{"compound": "RuAl(110)/FE-Hf0.5Zr0.5O2(001) (Pca2_1)/RuAl(110) junction at zero bias (short circuit)", "system": "8 cation planes thick, ordered alloy, CsCl-type RuAl strained to fit the film, abrupt single-domain model, polarization counted from cubic fluorite, with 1/2 H added for each outermost cation at its top interface, polarized away from the top interface, at the interface that the polarization points toward", "method": "r²SCAN+rVV10", "remark": "not checked against measurements; the film reconstructed here", "density of atomic contacts across the interface between film-side Zr and electrode-side Ru [per nm²]": 8.8, "minimum Zr(film)–Ru(electrode) interatomic distance d_min [Å]": 2.49, "average Zr(film)–Ru(electrode) bond length [Å]": 3.15, "density of atomic contacts across the interface between film-side Hf and electrode-side Ru [per nm²]": 7.6, "minimum Hf(film)–Ru(electrode) interatomic distance d_min [Å]": 2.59, "average Hf(film)–Ru(electrode) bond length [Å]": 3.11}